First-principles data

## IrCo3Ni2 (P-3m1)
PBEsol results
ΔE_f: 0.08 eV atom⁻¹

## InGa2Al2Sb5 (R3m)
PBE+D3 results
remark: doubtful: it includes the strain energy of another functional's geometry
ΔE_f: -0.15 eV atom⁻¹

## K3TaNb2O9 (Amm2)
MACE-MPA-0+D3(BJ) (machine-learned potential) results
ΔE_f: -2.73 eV atom⁻¹

## Sc2InGaO6 (R3)
MACE-MPA-0 (machine-learned potential) results
ΔE_f: -2.74 eV atom⁻¹

## Ru2CoCuAl2 (Cmmm)
WC results
remark: doubtful: it includes the strain energy of another functional's geometry
ΔE_f: -0.26 eV atom⁻¹

## Ni2GeSi (Pmm2)
vdW-DF-cx results
remark: doubtful: it includes the strain energy of another functional's geometry
ΔE_f: -0.32 eV atom⁻¹

## In6P3Sb2As (Cm)
PBEsol results
ΔE_f: -0.12 eV atom⁻¹

## Ge3C (P-6m2)
PBEsol results
ΔE_f: 0.58 eV atom⁻¹

## Co2CrFe3O8 (R-3m)
PBE results
remark: not the ground state
ΔE_f: -1.24 eV atom⁻¹

## SrCaBrCl3 (R3m)
PBE results
ΔE_f: -2.37 eV atom⁻¹

## Tl2PbSnTe4 (C2/m)
PBEsol results
ΔE_f: -0.24 eV atom⁻¹

## Ti4NbN5 (I4/m)
PET-MAD-S 1.6 (machine-learned potential) results
ΔE_f: -1.83 eV atom⁻¹

## ScTiC2 (R-3m)
PET-OMat-S (machine-learned potential) results
ΔE_f: -0.55 eV atom⁻¹

## TaNb5N6 (P-6m2)
PBEsol results
ΔE_f: -1.37 eV atom⁻¹

## In4PAs3 (Cm)
PBE results
ΔE_f: -0.24 eV atom⁻¹

## AuCu5Sn6 (P-3m1)
r²SCAN results
remark: doubtful: it includes the strain energy of another functional's geometry
ΔE_f: -0.02 eV atom⁻¹